DFT results

| Crystal | Space group | System | Method | Result |
|---|---|---|---|---|
| Au2NbZn | Fm-3m, cubic | on the lattice of NbRh2Zn | HSE06 | mean density of states in a window of roughly ±0.2 eV centred on E_F 0.385 states/eV per atom; average Fermi velocity 6.088 10⁵ m/s |
| Ag2In2MgSr | P-3m1, trigonal | +1% biaxial strain in the (0001) plane | HSE12s | mean density of states in a window of roughly ±0.2 eV centred on E_F 0.392 states/eV per atom; average in-plane stress (tensile positive) 1.205 GPa |
| Ag3CuLaSi2 | Amm2, orthorhombic | +3% biaxial strain in the (001) plane | vdW-DF2 | mean density of states in a window of roughly ±0.2 eV centred on E_F 0.367 states/eV per atom |
| Bi3S4 | R-3m, rhombohedral | -0.8% biaxial strain in the (0001) plane | vdW-DF-cx | mean density of states in a window of roughly ±0.2 eV centred on E_F 0.337 states/eV per atom |